Calculated properties

Within DFT (r2SCAN), a neutral vacancy on the zinc sublattice (V_Zn) (site 5 of 8) in Zn8S3Te5 (Pm, #6) (32-atom cell, from the pure elements) is found to have a formation energy of 2.36 eV.

A neutral vacancy on the chromium sublattice (V_Cr) in iron chromite (Cmcm, #63) (42-atom cell, from the pure elements) was studied in r2SCAN+rVV10 (remark: doubtful: it includes the strain energy of another functional's geometry), where its formation energy equals 1.59 eV.

Within MACE-MPA-0+D3(BJ) (machine-learned potential), a neutral Cl-on-Br antisite (site 1 of 2) in ReCl2Br2 (Immm) (30-atom cell, from the pure elements) is found to have a formation energy of -0.33 eV.

A neutral aluminum antisite on the copper site (Al_Cu) (next to 6 Al, 2 Au and 4 Cu) in AuCu3Al2 (C2/c, #15) (48-atom cell, from the pure elements) was studied in hybrid DFT (HSE06) (remark: doubtful: it includes the strain energy of another functional's geometry), where its formation energy equals 0.49 eV.

A neutral vacancy on the hafnium sublattice (V_Hf) (site 1 of 2) in Hf3Zr2C4N (R-3m, #166) (30-atom cell, from the pure elements) was studied in DFT (r2SCAN) (remark: doubtful: the cell's symmetry or starting geometry may have kept it from a lower structure), where its formation energy equals 9.11 eV.

A neutral phosphorus antisite on the tellurium site (P_Te) (site 2 of 2) in Y4SnPTe2 (P2/m, #10) (32-atom cell, from the pure elements) was studied in DFT (LDA) (remark: doubtful: it includes the strain energy of another functional's geometry), where its formation energy equals 0.25 eV.

Within DFT (r2SCAN), a neutral iron antisite on the scandium site (Fe_Sc) in ScFe2SnO6 (R3, #146) (40-atom cell, from the pure elements) (remark: doubtful: the reference from which the result counts may be unsound) is found to have a formation energy of 5.13 eV.

Within DFT-PBEsol, a neutral vacancy on the bromine sublattice (V_Br) (site 2 of 2) in NaSr2InBr6 (R3, #146) (30-atom cell, from the pure elements) is found to have a formation energy of 3.76 eV.

Within rMS-RPBEl, a neutral vacancy on the tantalum sublattice (V_Ta) (next to 8 Nb and 6 Ta) in Ta5Nb4Pd (P4/mmm, #123) (40-atom cell, from the pure elements) (remark: doubtful: it includes the strain energy of another functional's geometry) is found to have a formation energy of 3.23 eV.

Within SG4, a neutral vacancy on the indium sublattice (V_In) (site 3 of 3) in In3Ga5As8 (P1, #1) (32-atom cell, from the pure elements) (remark: doubtful: it includes the strain energy of another functional's geometry) is found to have a formation energy of 2.98 eV.

A neutral gallium antisite on the aluminum site (Ga_Al) (site 3 of 3) in Ga3Al3As4Sb2 (P3m1, #156) (48-atom cell, from the pure elements) was studied in BEEF-vdW (remark: doubtful: it includes the strain energy of another functional's geometry), where its formation energy equals 0.04 eV.

A neutral cobalt antisite on the yttrium site (Co_Y) in YCoBN (P4/nmm, #129) (32-atom cell, from the pure elements) was studied in PET-OMat-S (machine-learned potential), where its formation energy equals 5.38 eV.

Within optPBE-vdW, a neutral Rh vacancy in Ti4RhCo (P4/mmm) (24-atom cell, from the pure elements) (remark: doubtful) is found to have a formation energy of 2.69 eV.

Within DFT-PBEsol, a neutral aluminum antisite on the copper site (Al_Cu) in Cu3Al (P6_3/mmc, #194) (24-atom cell, Al-rich) is found to have a formation energy of -0.34 eV.

Within DFT (r2SCAN), a neutral Sr vacancy in SrAl2Se2Te2 (Cccm) (28-atom cell, from the pure elements) is found to have a formation energy of 6.67 eV.

Within DFT (r2SCAN), a neutral P vacancy (site 1 of 4) in In5AlP4Sb2 (P3m1) (36-atom cell, from the pure elements) (remark: doubtful) is found to have a formation energy of 2.17 eV.